Computed values

Within r²SCAN, the (100) face of PdSb2Zr in P4/nmm, no. 129 (d_slab = 4.2 Å) is found to have a mean nearest-neighbour (NN) spacing of 2.741 Å, a z_max − z_min of the slab's atomic positions of 3.417 Å and a minimum atomic pair distance r_min of 2.626 Å.

The (10-11) face of Au4NiSn10 in R-3m, no. 166 (d_slab = 7.9 Å) was studied in r²SCAN, where its mean nearest-neighbour (NN) spacing equals 2.698 Å, its z_max − z_min of the slab's atomic positions equals 6.755 Å and its minimum atomic pair distance r_min equals 2.573 Å.

Within r²SCAN, the (110) face of S2Sc3Te2 in C2/m, no. 12 (d_slab = 10.7 Å) is found to have a mean nearest-neighbour (NN) spacing of 2.611 Å, a z_max − z_min of the slab's atomic positions of 9.691 Å and a minimum atomic pair distance r_min of 2.477 Å.

The (001) face of AuSbSn3 in P21/c, no. 14 (d_slab = 17.8 Å) was studied in r²SCAN, where its mean nearest-neighbour (NN) spacing equals 2.787 Å, its z_max − z_min of the slab's atomic positions equals 15.85 Å and its minimum atomic pair distance r_min equals 2.673 Å.

The (101) surface of WRu5Al4 in P4/mmm (11.7 Å film) was studied in r²SCAN, where its mean nearest-neighbour (NN) spacing equals 2.521 Å, its z_max − z_min of the slab's atomic positions equals 10.78 Å and its minimum atomic pair distance r_min equals 2.410 Å.

Within r²SCAN, the (110) face of Mo2Ta3W in P4/mmm, no. 123 (d_slab = 9.0 Å) is found to have a mean nearest-neighbour (NN) spacing of 2.729 Å, a z_max − z_min of the slab's atomic positions of 6.791 Å and a minimum atomic pair distance r_min of 2.701 Å.

The (11-20) surface of RuCoNi2 in P-6m2 (5.1 Å film) was studied in PBEsol, where its mean nearest-neighbour (NN) spacing equals 2.386 Å, its z_max − z_min of the slab's atomic positions equals 3.700 Å and its minimum atomic pair distance r_min equals 2.331 Å.

The (110) face of MoPd8 in I4/mmm, no. 139 (d_slab = 11.6 Å) was studied in r²SCAN, where its mean nearest-neighbour (NN) spacing equals 2.686 Å, its z_max − z_min of the slab's atomic positions equals 9.668 Å and its minimum atomic pair distance r_min equals 2.655 Å.

Within r²SCAN, the (100) face of BaGe2IrRu in I-4m2, no. 119 (d_slab = 4.3 Å) is found to have a mean nearest-neighbour (NN) spacing of 2.572 Å, a z_max − z_min of the slab's atomic positions of 2.715 Å and a minimum atomic pair distance r_min of 2.372 Å.

Within HSE06, the (001) face of FO3PSr in P21/c, no. 14 (d_slab = 10.3 Å) is found to have a mean nearest-neighbour (NN) spacing of 1.686 Å, a z_max − z_min of the slab's atomic positions of 9.341 Å and a minimum atomic pair distance r_min of 1.492 Å.

Within r²SCAN, the (001) face of C2Hf2Ti in C2/m, no. 12 (d_slab = 5.9 Å) is found to have a mean nearest-neighbour (NN) spacing of 2.096 Å, a z_max − z_min of the slab's atomic positions of 4.535 Å and a minimum atomic pair distance r_min of 1.933 Å.

Within r²SCAN, the (11-20) face of C2Nb4SnZn in P-6m2, no. 187 (d_slab = 7.9 Å) is found to have a mean nearest-neighbour (NN) spacing of 2.267 Å, a z_max − z_min of the slab's atomic positions of 7.125 Å and a minimum atomic pair distance r_min of 2.077 Å.